| crystal | space group | method | result |
|---|---|---|---|
| Cd2NaFr3F9 | P-3m1, trigonal | DFT-r2SCAN | cadmium site moment 0.10 μB |
| Mn2Co2GaGe | Pmc21 | DFT-r2SCAN | gallium site moment -0.09 μB; germanium site moment -0.09 μB |
| Pd5RhFe6 | Immm, orthorhombic | DFT-r2SCAN | rhodium site moment 0.86 μB |
| Pt2Pd2NiTi | Pmc21, orthorhombic | DFT-r2SCAN | titanium site moment -0.08 μB; nickel site moment 0.45 μB |
| Co2Fe3V | C2/m, monoclinic | DFT-r2SCAN | vanadium site moment -0.71 μB |
| BaAmP2O8 | C2/c, monoclinic | DFT-r2SCAN | americium site moment 4.80 μB |
| IrNiCo2Sc4 | R-3m, rhombohedral | DFT-r2SCAN | cobalt site moment 1.35 μB; nickel site moment 0.56 μB; iridium site moment 0.18 μB |
| Ni4MnTa | F-43m, cubic | DFT-r2SCAN | tantalum site moment -0.21 μB; manganese site moment 3.74 μB; nickel site moment 0.35 μB |
| RbCoAsCl6 | C2 | r²SCAN+U+rVV10 | cobalt site moment 2.68 μB |
| Cs2Cu2PuO6 | C2/m | r²SCAN+U | copper site moment -0.38 μB; plutonium site moment 1.48 μB |
| OsCuSr2O6 | I4/m, tetragonal | r²SCAN+U | copper site moment -0.65 μB; osmium site moment 0.84 μB |
| NbMn2Se6 | C2/m, monoclinic | r²SCAN+rVV10 | manganese site moment 3.41 μB; niobium site moment 0.35 μB |
| TiFePd2 | P4/mmm | DFT-r2SCAN | titanium site moment -0.87 μB; iron site moment 2.90 μB; palladium site moment 0.09 μB |
| Al2Pu | Fd-3m, cubic | DFT-r2SCAN | plutonium site moment 5.23 μB |
| Pt2Co3Nb2 | C2/m, monoclinic | DFT-r2SCAN | niobium site moment -0.24 μB |
| CuBa2F6 | Cmce, orthorhombic | DFT-r2SCAN | copper site moment 0.76 μB |
| Ga2CoLa4 | P21/m, monoclinic | DFT-r2SCAN | cobalt site moment 0.07 μB |
| Cr4GaGeC2 | P-6m2 | DFT-r2SCAN | gallium site moment 0.09 μB; germanium site moment -0.09 μB |
| VLa3O6 | Cmc21, orthorhombic | r²SCAN+U | vanadium site moment 1.44 μB |
| Fe2Pd8In | C2/m | DFT-r2SCAN | iron site moment 3.51 μB |
| ZrNiPt6 | C2/m | DFT-r2SCAN | zirconium site moment -0.04 μB; nickel site moment 0.98 μB |
| CaNpZrO6 | P-31c | r²SCAN+U | neptunium site moment 1.05 μB; oxygen site moment -0.05 μB |
| CuCo3Mg2 | R-3m, rhombohedral | DFT-r2SCAN | magnesium site moment -0.08 μB; cobalt site moment 1.73 μB |
| MnSbF2 | R-3m, rhombohedral | r²SCAN+U+rVV10 | manganese site moment 4.25 μB; fluorine site moment 0.09 μB |